First-principles data

crystal & system & functional & remark & log10 of the relative uptake rate on W(110) versus Si$_3$N$_4$ at 150 °C & log10 of the relative uptake rate on W(110) versus Si$_3$N$_4$ at 250 °C & log10 of the relative uptake rate on W(110) versus Si$_3$N$_4$ at 350 °C \\
\hline
bare W(110) versus amorphous Si3N4 with 4.3 NH2 and 4.3 NH per nm² & initial uptake of Mo(CO)6 after the inhibitor bis(dimethylamino)dimethylsilane (100 Pa; a layer with a one-molecule gap in each cell wherever it stays), precursor at 10 Pa & transition-state theory on r2SCAN+rVV10 (no better than guessing on published processes) & this method missed its lab check on sticking probabilities; first steps on ideal surfaces, not a film's selectivity; one patch of a glass that a learned potential made; the slab has a lower form; this approach missed its lab check on selectivity; uptake on W(110) may be too high & 11.8 & 10.3 & 9.3 \\